According to HSE06, a Sn–Sc defect pair (SnHf–ScHf) in monoclinic hafnium dioxide has a binding energy (positive if they attract) (Sc_Hf(0) + Sn_Hf(0) → Sc_Hf–Sn_Hf(0)) of 0.02 eV, a binding energy (positive if they attract) (Sc_Hf(-1) + Sn_Hf(0) → Sc_Hf–Sn_Hf(-1)) of 0.03 eV and a binding energy (positive if they attract) (Sc_Hf(-1) + Sn_Hf(-2) → Sc_Hf–Sn_Hf(-3)) of -0.26 eV.

According to r2SCAN, a Sr–Ga defect pair (SrHf–GaHf) in ordered Hf₀.₅Zr₀.₅O₂ (space group Pc, monoclinic) (compositionally ordered alloy) has a binding energy (positive if they attract) (Ga_Hf(-1) + Sr_Hf(-2) → Ga_Hf–Sr_Hf(-3)) of 0.08 eV.